Ga11O15N in P1, no. 1 was studied in r2SCAN meta-GGA, where its average volume per atom equals 10 Å³ per atom.
IrHf2N2 in I4/mmm, no. 139 was studied in r2SCAN meta-GGA (remark: the magnetic order is undecided), where its magnetic moment per atom equals 0.0 μB per atom.